{"compound": "CsMo₃As₃ (cesium molybdenum arsenide)", "space_group": "P6₃/m, no. 176", "method": "r2SCAN", "remark": "the magnetic order is undecided", "highest magnetic moment on any atom [Bohr magnetons]": 0.11, "μ_0M [T]": 0.04, "absolute DOS spin polarization at E_F [%]": 21, "min(E_non-FM) − E_FM [meV per magnetic atom]": 2}
{"compound": "Hf₇Sn₂N₆ (hafnium tin nitride)", "space_group": "P6̄m2, no. 187", "method": "r2SCAN", "density [g/cc]": 12.52, "E_hull (compound itself excluded from the hull) [meV/atom]": 66, "atomisation energy per atom [eV per atom]": 6.84, "DOS(E_F) [per eV per atom]": 0.25}